Computed values

Compound	System	Theory	Remark	Result
α-gallium(III) oxide	Mn_Ga, charge +1, 3 unpaired electrons	DFT-HSE06	-	Mn–O distance to the 3 nearest O neighbors 1.88 Å; radial force constant k_r between Mn and each of its 3 nearest O neighbours 6.9 eV/Å²; d(Mn–O) for the 4th–6th nearest O atoms 1.95 Å; Mn–O stretching force constant for the 4th to 6th nearest O atoms 4.6 eV/Å²
(Sb, N) co-doped rutile TiO2 with 1 Sb replacing Ti and 1 N replacing O in 16 formula units	lowest arrangement found, stress-free, space group Fmm2, the ideal rutile cell's axes a ≤ b	DFT (LDA)	not checked against measurements	cell parameter a 4.563 Å; b lattice parameter 4.563 Å; lattice parameter c 2.938 Å; cell volume divided by the number of formula units 30.59 Å^3; maximum deviation of the cell angles from 90° 0.2 deg
(31-41) twin boundary in hafnium with the hexagonal close-packed structure	-	RPBE	the same calculation in r2SCAN missed its lab check	GB energy 0.765 J/m²
a-In–Ga–Zn–O with cation ratio In:Ga:Zn = 10:1:1	In atom (bonded to 6 O; 3.70 Å from the defect) at an O vacancy with one H 2.5 Å away (charge -1; as H on metal; the missing O was bonded to 3 In and 1 Ga; the metals nearest to the vacant site are Ga at 1.6 Å, In at 2.1 Å, In at 2.2 Å, In at 2.4 Å and In at 3.6 Å)	DFT-r2SCAN	such values missed their lab check, which had only other elements; a learned potential made the glass; the structure isn't a minimum in HSE06; metals trap two of the electrons, and in HSE06 such forms are almost never as stable as charge +1	quadrupole coupling constant C_Q of ¹¹⁵In -220 MHz; η_Q 0.61
clean Mo(110) surface	band of the rock of CH3 bonded to Si (mixed with the rock of CH3 bonded to Mo and Si; the higher in wavenumber of 2 such; one mode per cell) at the reacting site before the step F* + SiMe3* → SiMe3F (earlier: SiMe3F dissociates at its bond to F), 1.1 nm² cell	r2SCAN+rVV10	not checked against measurements	infrared intensity per cell for polarization perpendicular to the surface 0.2 km/mol
amorphous form of In2O3	O atom (of a hydroxyl; neighbours In at 2.11 Å (which has 6 O), In at 2.20 Å (6 O), In at 2.33 Å (6 O); H at 0.974 Å; 0.97 Å from the defect) at interstitial H (charge +1; as a hydroxyl; nearest metals In at 2.5 Å, In at 2.6 Å, In at 2.6 Å, In at 3.0 Å and In at 3.4 Å)	r2SCAN ΔSCF	a learned potential made the glass; without the cell's charged background, about 0.2 eV higher per unit of positive charge	ΔE_B(O 1s) with respect to the pristine-film O average 2.38 eV
monoclinic hafnia	(V_O + W_Hf) complex, on the O site with 3 Hf neighbours at a mean 2.08 Å, net spin 2 μB at charge +2 and 1 μB at charge +1, in a metastable form at charge +2 and +1	DD-r2SCAN	-	mass-weighted displacement ΔQ between charge states +2 and +1 3.43 amu^½ Å; largest atom displacement on changing charge state, +2/+1 0.17 Å
amorphous In-Ga-Zn oxide (In:Ga:Zn = 1:4:1)	Zn atom (neighbours O at 1.92, 1.92 and 1.93 Å; H at 1.67 Å; nearest metal Zn at 2.62 Å; 1.67 Å from the defect) at an O vacancy holding two H (charge +2; as one H on metal and a hydroxyl; the missing O was bonded to 1 In, 1 Ga and 2 Zn; nearest metals Zn at 1.9 Å, Zn at 2.0 Å, Ga at 2.2 Å, In at 2.4 Å and Ga at 3.5 Å)	r2SCAN ΔSCF	not checked against measurements; a learned potential made the glass; the structure isn't a minimum in HSE06; without the cell's charged background, about 0.2 eV higher per unit of positive charge	ΔE_B(Zn 2p) with respect to the pristine-film Zn average 0.46 eV